{"formula": "VMoSe2Te2", "sg": "#187", "xc": "HSE", "remark": "doubtful: it includes the strain energy of another functional's geometry", "formation energy [eV per atom]": -0.53}
{"formula": "Cs3Li3P2", "sg": "R-3m", "xc": "GGA-PBEsol", "formation energy [eV per atom]": -0.44}